Computed values

According to PBE+D3(BJ), Sr_K (6-fold site) in monoclinic K3GaO3 [C2/m] (1 out of 12) has a substitution energy of -0.1 eV.
At the PBEsol level, P_N (next to 2 Ti and 4 Zr) in tetragonal Ti2ZrCN2 [I4mm] (1 out of 10) shows a substitution energy of 4.5 eV.